Calculated properties

crystal	system	functional	remark	result
Zr diffusion in bulk fcc Rh	-	DFT (PBEsol)	the same calculation in r2SCAN missed its lab check	energy of the substitutional Zr above the most stable state of Zr there 0.00 eV; energy of the pair of substitutional Zr and a vacancy on Rh sites above the most stable state of Zr there 1.87 eV
Zr transport along the coincidence interface of Ir(111) with SiO2(0001) (α-quartz, O-terminated)	13:4 surface unit cells, twist angle 13.9°, in-plane strain in SiO2 of -0.4% and -0.4%	DFT (r2SCAN)	this method missed its lab check; an idealized interface	energy of the substitutional Zr above the most stable state of Zr there 0.00 eV; energy of the pair of substitutional Zr and a vacancy on Ir sites above the most stable state of Zr there 0.05 eV